Simulation summary

Compound & Symmetry & System & Theory & net μ_spin per cell [μB] & Largest local spin magnetic moment μ_spin [μB] \\
\hline
Hf2TiS4Se2 & - & neutral vacancy on the S sublattice (next to 3 Hf) in a sheet, 27-atom host supercell & optPBE-vdW & 0.039 & 0.032 \\
CaB2H8 & P4_2/m & Ge at the B position, 1 in every 8 substituted & r2SCAN-L & 1 & 0.115 \\